Calculated properties

| Formula | Space group | Theory | Result |
|---|---|---|---|
| CoGa$_2$Nb$_9$O$_{48}$Sc$_9$Ta$_3$ | P1 | DFT (r2SCAN) | density 5.57 g/cm³; energy above competing phases 15 meV/atom |
| Zr6Sn16RuTaO48 | P-31m | DFT (r2SCAN) | volume 12.2 Å³ per atom |
| Mo$_6$O$_{12}$Ra | C2/m | hybrid DFT (HSE06) | energy of formation -1.85 eV per atom |
| Be4ZrN4 | C2/c | DFT (r2SCAN) | shear modulus 124 GPa; Young's modulus 307 GPa |